Relaxed structures from a DFT study of interstitial W at the perfect screw dislocation in Si (Fd-3m)

They can include metastable forms and reference structures, such as a clean host or a free molecule. Learned potentials proposed many of the starting structures, and made any amorphous part.

The host after the guest has left (Si576), relaxed in r2SCAN:
576
Lattice="20.3435 -18.8596 1.9249 19.8426 18.8596 -1.9245 0 0 15.3992" pbc="T T T"
Si 28.887 9.816 -0.954
Si 13.284 8.957 -0.687
Si 26.643 9.109 -0.715
Si 13.278 6.604 -0.622
Si 24.404 13.022 -0.583
Si 17.765 5.88 -0.451
Si 24.429 5.939 -0.505
Si 19.97 9.047 -0.488
Si 15.5 9.773 -0.546
Si 22.192 9.853 -0.528
Si 15.498 12.132 -0.516
Si 22.181 12.212 -0.486
Si 19.984 6.689 -0.436
Si 17.716 12.937 -0.447
Si 22.217 2.771 -0.253
Si 17.802 3.526 -0.3
Si 24.414 3.584 -0.326
Si 17.692 15.293 -0.322
Si 19.903 16.11 -0.301
Si 19.843 18.461 -0.059
Si 13.575 -0.45 0.049
Si 26.665 -0.379 0.041
Si 15.743 0.366 -0.023
Si 22.29 0.417 -0.039
Si 39.078 0.391 -0.019
Si 5.586 0.44 0.069
Si 28.776 0.54 0.329
Si 5.468 2.785 0.339
Si 34.521 3.477 0.328
Si 24.638 -3.509 0.406
Si 13.506 -2.809 0.355
Si 32.314 2.643 0.545
Si 11.319 -3.7 0.636
Si 26.858 -2.704 0.554
Si 7.704 3.506 0.598
Si 11.306 -6.019 0.707
Si 7.703 5.879 0.698
Si 29.144 -6.687 0.847
Si 30.019 6.671 0.853
Si 30.025 9.03 0.921
Si 9.055 -6.685 1.039
Si 9.92 9.007 0.975
Si 9.919 6.645 1.051
Si 31.378 -5.966 1.187
Si 27.767 6.018 1.183
Si 12.162 9.737 1.2
Si 25.534 9.889 1.247
Si 31.389 -3.617 1.271
Si 27.772 3.697 1.296
Si 25.534 12.243 1.299
Si 6.759 -2.668 1.372
Si 12.202 2.678 1.351
Si 14.408 5.845 1.353
Si 16.631 6.646 1.448
Si 23.326 6.718 1.433
Si 16.623 9.003 1.396
Si 23.316 9.077 1.386
Si 18.842 9.811 1.437
Si 14.374 12.911 1.402
Si 4.533 -3.476 1.487
Si 33.6 -2.823 1.523
Si 14.425 3.487 1.5
Si 21.107 5.912 1.502
Si 18.832 12.167 1.475
Si 21.049 12.975 1.463
Si 10.285 -0.547 1.597
Si 25.587 2.8 1.576
Si 21.019 15.329 1.598
Si 18.927 2.742 1.668
Si 21.14 3.557 1.666
Si 33.566 -0.477 1.807
Si 23.347 -0.377 1.941
Si 2.19 0.419 1.894
Si 12.406 0.355 1.882
Si 19 0.391 1.922
Si 25.514 0.438 1.882
Si 35.761 0.357 1.877
Si 16.791 -0.427 1.962
Si 6.669 -0.34 2.018
Si 19.158 -16.116 2.122
Si 21.364 -15.302 2.165
Si 21.279 -3.537 2.214
Si 16.836 -2.78 2.187
Si 35.705 2.707 2.166
Si 21.341 -12.948 2.308
Si 16.879 -12.215 2.345
Si 19.086 -6.697 2.331
Si 21.304 -5.891 2.347
Si 14.622 -3.584 2.286
Si 23.489 -2.722 2.266
Si 4.348 3.573 2.27
Si 14.657 -13.021 2.432
Si 23.559 -12.148 2.393
Si 16.872 -9.857 2.406
Si 23.56 -9.791 2.431
Si 19.093 -9.053 2.368
Si 14.632 -5.939 2.411
Si 25.786 -6.632 2.514
Si 10.153 -2.77 2.503
Si 12.413 -9.084 2.607
Si 25.78 -8.987 2.574
Si 12.417 -6.736 2.619
Si 28.039 -3.505 2.584
Si 8.803 2.867 2.649
Si 31.194 3.492 2.61
Si 28.023 -5.871 2.705
Si 31.171 5.853 2.7
Si 28.804 0.581 2.814
Si 8.704 0.561 2.924
Si 28.911 9.809 2.917
Si 7.937 -5.872 3.038
Si 11.054 5.846 3.046
Si 32.514 -6.78 3.119
Si 7.946 -3.499 3.15
Si 28.956 2.888 3.124
Si 26.665 6.771 3.148
Si 26.66 9.113 3.139
Si 30.273 -2.834 3.162
Si 11.054 3.48 3.182
Si 13.28 6.629 3.24
Si 13.274 8.99 3.178
Si 15.499 9.779 3.305
Si 22.186 9.848 3.321
Si 15.491 12.135 3.335
Si 24.402 13.01 3.268
Si 17.756 5.873 3.399
Si 24.46 5.942 3.352
Si 19.975 6.683 3.412
Si 19.966 9.04 3.363
Si 22.18 12.205 3.363
Si 17.708 12.945 3.407
Si 34.698 -3.588 3.46
Si 36.912 -2.784 3.545
Si 3.386 -2.713 3.475
Si 15.564 2.7 3.484
Si 17.779 3.516 3.544
Si 24.533 3.587 3.526
Si 17.68 15.301 3.534
Si 22.299 2.78 3.607
Si 19.892 16.113 3.556
Si 3.233 -0.373 3.811
Si 36.871 -0.431 3.779
Si 26.79 -0.332 3.755
Si 15.612 0.358 3.836
Si 32.565 0.365 3.793
Si 39.075 0.386 3.825
Si 19.819 18.463 3.822
Si 30.46 -0.603 3.932
Si 13.385 -0.456 3.931
Si 20.122 -0.392 3.876
Si 5.4 0.436 3.891
Si 22.318 0.429 3.859
Si 22.479 -16.091 4.076
Si 18.06 -15.334 4.083
Si 17.961 -3.56 4.127
Si 20.174 -2.745 4.112
Si 34.605 3.503 4.132
Si 18.013 -12.98 4.245
Si 20.229 -12.173 4.245
Si 24.642 -3.485 4.247
Si 13.492 -2.8 4.204
Si 5.46 2.795 4.199
Si 24.679 -12.933 4.323
Si 20.221 -9.816 4.294
Si 15.761 -9.073 4.347
Si 22.442 -9.014 4.342
Si 15.759 -6.717 4.322
Si 22.437 -6.654 4.296
Si 17.978 -5.915 4.251
Si 13.55 -12.229 4.407
Si 24.659 -5.85 4.395
Si 26.862 -2.668 4.367
Si 32.433 2.673 4.385
Si 26.903 -12.153 4.501
Si 13.544 -9.877 4.482
Si 26.903 -9.798 4.517
Si 11.265 -5.892 4.543
Si 11.258 -3.519 4.45
Si 7.647 3.684 4.489
Si 7.662 6.003 4.565
Si 29.139 -6.69 4.698
Si 30.086 6.599 4.732
Si 29.133 -9.048 4.767
Si 9.922 9.025 4.825
Si 30.054 8.983 4.784
Si 9.059 -6.679 4.905
Si 9.916 6.666 4.896
Si 31.395 -6.034 5.015
Si 27.819 5.983 5.016
Si 31.394 -3.716 5.082
Si 27.948 3.66 5.147
Si 12.15 9.782 5.075
Si 25.531 9.878 5.096
Si 6.769 -2.695 5.193
Si 12.21 2.649 5.229
Si 14.407 5.83 5.202
Si 16.622 9.003 5.245
Si 23.312 9.075 5.23
Si 25.529 12.232 5.154
Si 14.368 12.919 5.25
Si 4.543 -3.494 5.333
Si 21.102 5.912 5.344
Si 16.629 6.643 5.299
Si 23.319 6.719 5.27
Si 18.843 9.811 5.286
Si 18.835 12.169 5.321
Si 21.055 12.978 5.311
Si 33.563 -2.788 5.387
Si 8.688 0.532 5.447
Si 14.431 3.468 5.354
Si 21.028 15.335 5.442
Si 18.917 2.741 5.497
Si 25.715 2.814 5.464
Si 21.13 3.557 5.483
Si 6.568 -0.371 5.725
Si 33.606 -0.411 5.703
Si 18.983 0.39 5.746
Si 35.789 0.379 5.745
Si 25.744 0.46 5.716
Si 16.79 -0.43 5.764
Si 23.502 -0.35 5.788
Si 2.184 0.418 5.796
Si 12.303 0.324 5.877
Si 19.151 -16.122 5.993
Si 21.363 -15.314 6.027
Si 16.831 -2.779 6.027
Si 35.653 2.725 6.039
Si 14.619 -3.587 6.13
Si 21.309 -3.515 6.07
Si 23.53 -2.698 6.126
Si 4.341 3.573 6.131
Si 21.344 -12.958 6.163
Si 16.895 -12.196 6.194
Si 23.563 -12.159 6.247
Si 19.105 -9.038 6.22
Si 19.101 -6.682 6.186
Si 21.322 -5.874 6.2
Si 14.682 -13.001 6.286
Si 16.885 -9.84 6.257
Si 23.555 -9.803 6.283
Si 14.635 -5.94 6.251
Si 30.326 -0.676 6.335
Si 12.413 -9.068 6.423
Si 25.78 -9.026 6.42
Si 12.41 -6.716 6.418
Si 25.77 -6.667 6.359
Si 27.971 -3.534 6.409
Si 8.815 2.755 6.357
Si 10.163 -2.881 6.498
Si 27.988 -5.891 6.552
Si 31.249 5.722 6.584
Si 31.73 3.282 6.684
Si 28.897 9.806 6.741
Si 10.266 -0.576 6.777
Si 7.918 -5.864 6.89
Si 30.194 -2.916 6.9
Si 11.038 5.845 6.887
Si 32.488 -6.719 7.013
Si 7.915 -3.498 7.026
Si 11.024 3.478 7.005
Si 26.66 6.728 6.976
Si 13.278 8.967 7.013
Si 26.659 9.077 6.977
Si 29.124 2.924 7.076
Si 13.275 6.611 7.078
Si 24.407 13.016 7.122
Si 17.764 5.878 7.247
Si 24.442 5.937 7.182
Si 19.971 9.044 7.211
Si 15.496 9.779 7.151
Si 22.192 9.85 7.17
Si 15.491 12.139 7.178
Si 22.184 12.209 7.213
Si 34.685 -3.585 7.295
Si 3.404 -2.712 7.317
Si 15.585 2.705 7.339
Si 24.469 3.584 7.323
Si 19.982 6.688 7.26
Si 17.71 12.943 7.251
Si 36.895 -2.773 7.398
Si 28.818 0.69 7.401
Si 22.256 2.773 7.42
Si 17.796 3.524 7.39
Si 17.682 15.3 7.372
Si 19.895 16.112 7.396
Si 32.151 0.339 7.525
Si 19.829 18.465 7.632
Si 13.573 -0.451 7.748
Si 3.362 -0.37 7.669
Si 20.103 -0.395 7.701
Si 36.832 -0.422 7.657
Si 15.74 0.364 7.676
Si 22.316 0.42 7.661
Si 39.028 0.392 7.691
Si 26.751 -0.332 7.772
Si 5.589 0.442 7.772
Si 34.207 3.487 7.823
Si 22.468 -16.089 7.947
Si 18.025 -15.329 7.951
Si 17.952 -3.556 7.973
Si 20.166 -2.746 7.956
Si 5.475 2.786 8.049
Si 18.008 -12.978 8.097
Si 20.226 -12.173 8.095
Si 20.221 -9.816 8.145
Si 22.444 -6.651 8.149
Si 17.972 -5.911 8.1
Si 24.67 -3.479 8.111
Si 13.505 -2.81 8.056
Si 24.68 -12.931 8.186
Si 13.547 -12.178 8.243
Si 15.76 -9.065 8.197
Si 22.443 -9.011 8.192
Si 15.752 -6.711 8.173
Si 24.67 -5.846 8.245
Si 13.531 -9.828 8.323
Si 11.318 -3.7 8.337
Si 26.906 -2.676 8.267
Si 7.709 3.508 8.303
Si 26.897 -12.131 8.401
Si 26.901 -9.78 8.396
Si 11.306 -6.019 8.409
Si 7.705 5.883 8.399
Si 29.133 -6.67 8.546
Si 30.024 6.623 8.51
Si 29.137 -9.035 8.621
Si 30.024 8.996 8.606
Si 9.057 -6.691 8.738
Si 9.92 9.015 8.672
Si 9.921 6.651 8.75
Si 31.338 -5.872 8.885
Si 27.772 5.955 8.874
Si 12.154 9.768 8.89
Si 25.542 9.86 8.942
Si 31.309 -3.483 8.982
Si 30.41 1.369 9.049
Si 12.204 2.678 9.05
Si 27.753 3.617 8.972
Si 14.409 5.843 9.048
Si 25.54 12.223 8.998
Si 6.761 -2.664 9.07
Si 16.631 6.648 9.145
Si 23.323 6.713 9.118
Si 16.622 9.005 9.09
Si 23.316 9.071 9.079
Si 18.842 9.812 9.133
Si 14.364 12.931 9.084
Si 4.539 -3.481 9.19
Si 33.546 -2.778 9.204
Si 14.427 3.485 9.196
Si 21.104 5.909 9.193
Si 18.831 12.168 9.168
Si 21.049 12.974 9.159
Si 10.287 -0.548 9.299
Si 18.922 2.739 9.349
Si 25.553 2.806 9.263
Si 21.135 3.552 9.331
Si 21.019 15.329 9.289
Si 33.39 -0.425 9.455
Si 23.385 -0.378 9.638
Si 2.18 0.421 9.59
Si 12.406 0.354 9.582
Si 18.996 0.388 9.614
Si 35.621 0.38 9.56
Si 25.559 0.46 9.592
Si 16.788 -0.43 9.659
Si 6.675 -0.339 9.717
Si 35.407 2.727 9.776
Si 19.115 -16.115 9.854
Si 21.337 -15.305 9.885
Si 21.285 -3.536 9.915
Si 16.834 -2.784 9.885
Si 21.334 -12.95 10.016
Si 16.862 -12.227 10.042
Si 19.086 -6.7 10.032
Si 21.306 -5.892 10.048
Si 14.62 -3.589 9.986
Si 23.499 -2.721 9.97
Si 4.344 3.575 9.972
Si 14.633 -13.034 10.104
Si 23.555 -12.148 10.097
Si 16.861 -9.866 10.105
Si 23.559 -9.789 10.134
Si 19.086 -9.059 10.068
Si 14.629 -5.945 10.111
Si 25.79 -6.622 10.219
Si 10.153 -2.772 10.205
Si 12.407 -9.095 10.304
Si 25.78 -8.98 10.277
Si 12.412 -6.745 10.32
Si 28.052 -3.488 10.313
Si 8.811 2.868 10.349
Si 28.028 -5.859 10.415
Si 30.854 3.422 10.419
Si 31.101 5.799 10.381
Si 8.708 0.562 10.624
Si 28.894 9.81 10.59
Si 7.933 -5.869 10.73
Si 11.057 5.848 10.743
Si 32.495 -6.737 10.801
Si 7.944 -3.499 10.847
Si 26.659 9.071 10.839
Si 28.91 0.623 10.927
Si 11.061 3.482 10.882
Si 13.284 6.632 10.93
Si 26.659 6.712 10.852
Si 13.276 8.993 10.86
Si 30.238 -2.716 10.97
Si 28.681 2.929 11.02
Si 24.435 5.936 11.044
Si 15.5 9.786 10.996
Si 22.188 9.845 11.017
Si 15.49 12.145 11.018
Si 24.402 13.007 10.96
Si 34.682 -3.566 11.13
Si 17.756 5.873 11.095
Si 19.976 6.682 11.107
Si 19.967 9.039 11.058
Si 22.18 12.203 11.059
Si 17.708 12.952 11.095
Si 36.896 -2.763 11.225
Si 3.387 -2.713 11.169
Si 15.568 2.699 11.18
Si 17.785 3.516 11.236
Si 24.446 3.583 11.193
Si 17.68 15.311 11.212
Si 19.893 16.118 11.242
Si 22.241 2.77 11.284
Si 36.832 -0.403 11.435
Si 3.235 -0.372 11.5
Si 26.8 -0.346 11.47
Si 15.611 0.356 11.533
Si 22.309 0.418 11.543
Si 39.047 0.395 11.5
Si 19.821 18.47 11.492
Si 13.384 -0.459 11.629
Si 20.114 -0.402 11.565
Si 32.488 0.342 11.586
Si 5.402 0.437 11.585
Si 17.872 -15.348 11.75
Si 22.471 -16.089 11.779
Si 17.95 -3.572 11.825
Si 20.162 -2.755 11.808
Si 17.974 -12.996 11.945
Si 20.202 -12.188 11.946
Si 13.49 -2.804 11.903
Si 5.465 2.795 11.894
Si 34.436 3.485 11.869
Si 24.678 -12.932 12.024
Si 20.205 -9.829 11.994
Si 15.736 -9.099 12.047
Si 22.431 -9.022 12.043
Si 15.745 -6.737 12.022
Si 22.432 -6.662 11.998
Si 17.965 -5.929 11.95
Si 24.636 -3.49 11.96
Si 13.501 -12.283 12.093
Si 24.656 -5.853 12.1
Si 26.859 -2.676 12.093
Si 30.426 -0.564 12.135
Si 32.23 2.653 12.11
Si 26.903 -12.151 12.201
Si 13.515 -9.919 12.178
Si 26.905 -9.796 12.217
Si 11.262 -5.902 12.245
Si 11.257 -3.527 12.151
Si 7.651 3.684 12.186
Si 7.665 6.002 12.263
Si 29.146 -6.689 12.401
Si 30.003 6.635 12.395
Si 29.136 -9.047 12.468
Si 9.927 9.019 12.523
Si 30.013 9.004 12.463
Si 9.05 -6.68 12.592
Si 9.918 6.662 12.594
Si 31.398 -6.021 12.721
Si 31.408 -3.7 12.806
Si 27.765 5.943 12.776
Si 12.161 9.76 12.764
Si 25.528 9.876 12.786
Si 25.526 12.231 12.847
Si 6.767 -2.696 12.891
Si 12.217 2.649 12.929
Si 14.41 5.832 12.896
Si 16.622 9.007 12.939
Si 23.309 9.074 12.93
Si 14.384 12.907 12.949
Si 4.542 -3.496 13.028
Si 27.664 3.598 13.005
Si 21.096 5.912 13.044
Si 16.631 6.645 12.997
Si 23.313 6.718 12.972
Si 18.844 9.813 12.982
Si 18.833 12.173 13.014
Si 21.054 12.98 13.007
Si 33.593 -2.808 13.084
Si 8.688 0.531 13.146
Si 14.439 3.47 13.052
Si 21.025 15.338 13.135
Si 18.909 2.74 13.199
Si 25.496 2.782 13.162
Si 21.119 3.556 13.187
Si 33.676 -0.453 13.407
Si 6.566 -0.371 13.421
Si 18.979 0.387 13.439
Si 25.683 0.433 13.402
Si 35.832 0.366 13.447
Si 16.787 -0.433 13.461
Si 23.458 -0.376 13.484
Si 2.185 0.421 13.478
Si 19.07 -16.115 13.644
Si 12.305 0.324 13.576
Si 21.311 -15.314 13.701
Si 16.825 -2.784 13.725
Si 35.634 2.707 13.722
Si 14.614 -3.595 13.829
Si 21.283 -3.533 13.768
Si 23.498 -2.719 13.827
Si 4.335 3.572 13.814
Si 21.334 -12.96 13.857
Si 16.856 -12.218 13.896
Si 23.557 -12.16 13.944
Si 19.086 -9.055 13.92
Si 19.085 -6.698 13.885
Si 21.305 -5.89 13.899
Si 14.63 -13.022 13.989
Si 16.863 -9.861 13.957
Si 23.555 -9.803 13.981
Si 14.627 -5.951 13.95
Si 12.398 -9.098 14.126
Si 25.783 -9.022 14.119
Si 12.404 -6.738 14.119
Si 25.781 -6.66 14.061
Si 28.011 -3.517 14.132
Si 8.816 2.753 14.055
Si 10.162 -2.881 14.197
Si 31.109 3.469 14.171
Si 28.008 -5.882 14.256
Si 31.128 5.84 14.259
Si 10.267 -0.576 14.475
Si 7.916 -5.867 14.586
Si 30.422 -0.635 14.554
Si 11.039 5.843 14.586
Si 32.511 -6.751 14.696
Si 7.914 -3.499 14.723
Si 30.267 -2.944 14.684
Si 11.026 3.475 14.704
Si 26.633 6.769 14.696
Si 28.903 2.763 14.822
Si 34.719 -3.601 14.994
Si 3.401 -2.71 15.01
Si 15.589 2.709 15.044
Si 36.924 -2.783 15.093
Si 36.901 -0.433 15.345
Si 32.452 0.317 15.317
Si 3.356 -0.368 15.36
Si 20.085 -0.401 15.399
Si 22.457 -16.086 15.614
Si 18.006 -15.336 15.634
Si 17.941 -3.564 15.672
Si 20.152 -2.752 15.655
Si 17.997 -12.984 15.791
Si 20.217 -12.18 15.79
Si 20.213 -9.824 15.841
Si 22.431 -6.665 15.846
Si 17.961 -5.92 15.799
Si 24.68 -12.933 15.879
Si 15.744 -9.082 15.899
Si 22.435 -9.022 15.89
Si 15.742 -6.724 15.873
Si 24.654 -5.867 15.944
Si 13.512 -12.231 15.963
Si 13.516 -9.867 16.031
Si 26.896 -12.136 16.097
Si 26.901 -9.786 16.093
Si 29.138 -9.048 16.319
